First-principles data

Q: What does HSE06 on r2SCAN+rVV10 geometries give for zb-AlN:Zn,V with Zn on 8.33% and V on 4.17% of cation sites (fully relaxed, single Al42Zn4V2N48 SQS) (remark: not checked against measurements)?
A: The valence-band maximum relative to that of the wurtzite phase, aligned at the anions is 0.97 eV and the LUMO level relative to the wurtzite phase's LUMO, aligned at the anions is -0.31 eV.

Q: What does HSE06 on r2SCAN+rVV10 geometries give for rock-salt AlN co-doped with 12.5 at.% Zn and 4.17 at.% Mo (cation basis) (fully relaxed, single Al40Zn6Mo2N48 SQS) (remark: not checked against measurements)?
A: The valence-band maximum relative to that of the wurtzite phase, aligned at the anions is -0.12 eV and the LUMO level relative to the wurtzite phase's LUMO, aligned at the anions is -0.08 eV.

Task: estimate the HSE06 on r2SCAN+rVV10 geometries result for rock-salt GaN co-doped with 12.5 at.% Mg and 12.5 at.% Si (cation basis) (fully relaxed, single Ga36Mg6Si6N48 SQS) (remark: not checked against measurements).
Answer: valence-band maximum relative to that of the wurtzite phase, aligned at the anions -0.19 eV and LUMO level relative to the wurtzite phase's LUMO, aligned at the anions -0.70 eV

Task: estimate the HSE06 on r2SCAN+rVV10 geometries result for zb-GaN:Ca,Si with Ca on 4.17% and Si on 4.17% of cation sites (fully relaxed, single Ga44Ca2Si2N48 SQS) (remark: not checked against measurements).
Answer: valence-band maximum relative to that of the wurtzite phase, aligned at the anions 0.44 eV and LUMO level relative to the wurtzite phase's LUMO, aligned at the anions -0.18 eV

Task: estimate the HSE06 on r2SCAN+rVV10 geometries result for Y-substituted Al0.83Sc0.17N in the rocksalt structure (Y cation-site fraction 2.08%) (fully relaxed, single Al39Sc8YN48 SQS) (remark: not checked against measurements).
Answer: valence-band maximum relative to that of the wurtzite phase, aligned at the anions 1.24 eV and LUMO level relative to the wurtzite phase's LUMO, aligned at the anions -0.66 eV

Task: estimate the HSE06 on r2SCAN+rVV10 geometries result for zinc blende Ga0.75Sc0.25N doped with 16.7% La on the cation sites (fully relaxed, single Ga28Sc12La8N48 SQS) (remark: not checked against measurements).
Answer: valence-band maximum relative to that of the wurtzite phase, aligned at the anions -0.05 eV and LUMO level relative to the wurtzite phase's LUMO, aligned at the anions -0.02 eV

Task: estimate the HSE06 on r2SCAN+rVV10 geometries result for zinc blende GaN with Ca on 16.7% of the cation sites and Ge on 16.7% of the cation sites (stress-free, one quasi-random Ga32Ca8Ge8N48 cell) (remark: not checked against measurements).
Answer: valence-band maximum relative to that of the wurtzite phase, aligned at the anions -0.13 eV and LUMO level relative to the wurtzite phase's LUMO, aligned at the anions -0.04 eV

Q: What does HSE06 on r2SCAN+rVV10 geometries give for Al0.75Sc0.25N with 12.5% cation-site Ge doping compensated by 4.17% cation-site vacancies in the layered-hexagonal (h-BN-type) phase, layers held planar (fully relaxed, single Al28Sc12Ge6N48 SQS) (remark: not checked against measurements)?
A: The valence-band maximum relative to that of the wurtzite phase, aligned at the anions is 0.39 eV and the LUMO level relative to the wurtzite phase's LUMO, aligned at the anions is 0.02 eV.

Q: What does HSE06 on r2SCAN+rVV10 geometries give for rock-salt GaN co-doped with 4.17 at.% Zn and 4.17 at.% Zr (cation basis) (fully relaxed, single Ga44Zn2Zr2N48 SQS) (remark: not checked against measurements)?
A: The valence-band maximum relative to that of the wurtzite phase, aligned at the anions is 0.21 eV and the LUMO level relative to the wurtzite phase's LUMO, aligned at the anions is -1.08 eV.

Q: What does HSE06 on r2SCAN+rVV10 geometries give for zb-GaN:Zn,Ta with Zn on 8.33% and Ta on 4.17% of cation sites (fully relaxed, single Ga42Zn4Ta2N48 SQS) (remark: not checked against measurements)?
A: The valence-band maximum relative to that of the wurtzite phase, aligned at the anions is 0.53 eV and the LUMO level relative to the wurtzite phase's LUMO, aligned at the anions is -0.25 eV.

Task: estimate the HSE06 on r2SCAN+rVV10 geometries result for layered hexagonal (held flat) Ga0.75Sc0.25N with compensating vacancies on 2.08% of the cation sites and compensating vacancies on 2.08% of the N sites (fully relaxed, single Ga35Sc12N47 SQS) (remark: not checked against measurements).
Answer: valence-band maximum relative to that of the wurtzite phase, aligned at the anions 0.19 eV and LUMO level relative to the wurtzite phase's LUMO, aligned at the anions -0.23 eV

Q: What does HSE06 on r2SCAN+rVV10 geometries give for zinc blende Ga0.75Sc0.25N doped with 8.33% Y on the cation sites (fully relaxed, single Ga32Sc12Y4N48 SQS) (remark: not checked against measurements)?
A: The valence-band maximum relative to that of the wurtzite phase, aligned at the anions is -0.15 eV and the LUMO level relative to the wurtzite phase's LUMO, aligned at the anions is -0.20 eV.

Q: What does HSE06 on r2SCAN+rVV10 geometries give for zinc blende Al0.83Sc0.17N with Gd on 12.5% of the cation sites (stress-free, one quasi-random Al34Sc8Gd6N48 cell) (remark: not checked against measurements; 4f levels left out)?
A: The valence-band maximum relative to that of the wurtzite phase, aligned at the anions is -0.07 eV and the LUMO level relative to the wurtzite phase's LUMO, aligned at the anions is -0.47 eV.

Task: estimate the HSE06 on r2SCAN+rVV10 geometries result for rock salt GaN with Sc on 37.5% of the cation sites (stress-free, one quasi-random Ga30Sc18N48 cell) (remark: not checked against measurements).
Answer: valence-band maximum relative to that of the wurtzite phase, aligned at the anions 0.68 eV and LUMO level relative to the wurtzite phase's LUMO, aligned at the anions -0.27 eV

Task: estimate the HSE06 on r2SCAN+rVV10 geometries result for zinc blende AlN doped with 25% Lu on the cation sites (fully relaxed, single Al36Lu12N48 SQS) (remark: not checked against measurements).
Answer: valence-band maximum relative to that of the wurtzite phase, aligned at the anions -0.12 eV and LUMO level relative to the wurtzite phase's LUMO, aligned at the anions -0.54 eV

Task: estimate the HSE06 on r2SCAN+rVV10 geometries result for zinc blende AlN doped with 37.5% Sc on the cation sites (fully relaxed, single Al30Sc18N48 SQS) (remark: not checked against measurements).
Answer: valence-band maximum relative to that of the wurtzite phase, aligned at the anions -0.18 eV and LUMO level relative to the wurtzite phase's LUMO, aligned at the anions -0.70 eV